Computed values

ordered Hf$_{0.5}$Zr$_{0.5}$O$_2$ (P2$_1$/c) / GGA-PBEsol / lowest optical phonon at the zone centre (negative if imaginary) 87.46 cm⁻¹ / mean electronic relative permittivity 4.939 / long-wavelength refractive index (mean over directions) 2.222
ordered Mg$_{0.4}$Zn$_{0.6}$S$_{0.8}$Se$_{0.2}$ (R3m), biaxial ε$_∥$ = +4.5%, (0001) plane / GGA-PBEsol / lattice constant a 4.087 Å / lattice constant c 46.27 Å / density 3.364 g/cm³ / mean distance to the nearest neighbour 2.381 Å / shortest distance from Mg to its first shell of neighbours 2.454 Å / longest distance from Mg to its first shell of neighbours 2.590 Å
ordered AlSe$_{0.875}$S$_{0.125}$ (Cm), keeping the Ga$_8$Se$_7$S lattice / HSE / calculated band gap 1.63 eV
ordered Ga$_{0.25}$Al$_{0.75}$As (Amm2) / GGA-PBEsol / formation energy -0.40 eV/atom